Calculated properties

Within HSE06 on r2SCAN geometries, an In atom (bonded to 5 O and 1 H; to 5 O without the defect; 1.85 Å from the defect) at an O vacancy holding one H (charge +1; as H on metal; the missing O was bonded to 2 In and 1 Ga; nearest metals In at 1.8 Å, In at 2.0 Å, Ga at 2.8 Å, In at 3.6 Å and Ga at 3.7 Å) in amorphous In-Ga oxide (In:Ga = 1:1) (remark: such values missed their lab check, which had only other elements; a learned potential made the glass; includes a lasting rearrangement of the glass) is found to have a quadrupole coupling C_Q of ¹¹⁵In of -249 MHz. the gas-phase reaction BiH2(nPr) → BiH2 + nPr was studied in r2SCAN-D4//PBE0-D3(BJ) (remark: not checked against measurements), where its bond dissociation enthalpy at 298 K equals 173.2 kJ/mol. dissociative ionization of gaseous HfF2(NH2) by electron impact to give HfF2 + NH2⁺ + 2 e⁻ was studied in CCSD(T)//ωB97X-D3(BJ) (remark: not checked against measurements; the spin-orbit correction may lower a closed shell slightly too much), where its thermochemical threshold energy at 0 K equals 15.37 eV. gaseous TaF3(NH2) (name: amidotrifluorotantalum) was studied in binary-encounter-Bethe (BEB) theory on Hartree-Fock orbitals with an ωB97M-V threshold (remark: not checked against measurements; Hartree-Fock's electronic state may differ from DFT's), where its total electron-impact ionization cross section at 50 eV equals 7.35 Å², its total electron-impact ionization cross section at 70 eV equals 8.47 Å², its total electron-impact ionization cross section at 100 eV equals 8.91 Å², its total electron-impact ionization cross section at 200 eV equals 7.95 Å², its total electron-impact ionization cross section at 500 eV equals 5.14 Å² and its total electron-impact ionization cross section at 1000 eV equals 3.24 Å². polar orthorhombic (Pca21) HfO2 with Be on 3.12% of the cation sites and compensating vacancies on 1.56% of the O sites ((001) film at 0% biaxial strain, one quasi-random Hf31BeO63 cell, single domain, axis 1 the long one and 3 along the polarization as counted from fluorite) was studied in GGA-PBEsol (remark: not checked against measurements), where its piezoelectric constant e33 equals -1.64 C/m², its piezoelectric constant e31 equals -1.49 C/m², its piezoelectric constant e32 equals -1.49 C/m², its piezoelectric constant e15 equals -0.13 C/m² and its piezoelectric constant e24 equals 0.62 C/m². Within DLPNO-CCSD(T)/CBS//B3LYP-D4 plus ωB97M-V/SMD solvation, the aqueous-phase reaction of F⁻ with SiH2(OSiH3)–OSiH3 (HSQ cluster model) that breaks the Si–O bond (3 further explicit waters, etchant at 1 mol/L, associative path) (remark: this method missed its lab check; rough, as its top isn't a saddle) is found to have a Gibbs energy barrier at 25 °C (largest rise from the reactants or any minimum reached first) of 124.0 kJ/mol and a log10 of the Eyring rate per bond in s⁻¹ (25 °C, 1 mol/L of etchant) of -8.9. the gas-phase silylation MoO2Br2 + SiH4 → MoO2(SiH3)Br + HBr was studied in ωB97M-V//ωB97X-D3(BJ), where its Eckart tunneling factor at the highest transition state (100 °C) equals 1.1, its Eckart tunneling factor at the highest transition state (200 °C) equals 1.1, its Eckart tunneling factor at the highest transition state (300 °C) equals 1.1 and its Eckart tunneling factor at the highest transition state (400 °C) equals 1. Within LAK with a full core hole on r2SCAN geometries, an O atom (neighbours Ga at 1.81 Å (which has 4 O), Zn at 2.04 Å (4 O), In at 2.13 Å (5 O)) in amorphous indium gallium zinc oxide with an atomic ratio of In:Ga:Zn = 1:1:2 (defect-free, quenched sample 2, 1 eV broadening, energy scale calibrated to ZnO's measured peak) (remark: not checked against measurements; a learned potential made the glass) is found to have a peak cross-section of the O K-edge absorption (1st of 3 peaks) of 0.82 Mb, a peak cross-section of the O K-edge absorption (2nd of 3 peaks) of 0.89 Mb and a peak cross-section of the O K-edge absorption (3rd of 3 peaks) of 0.39 Mb.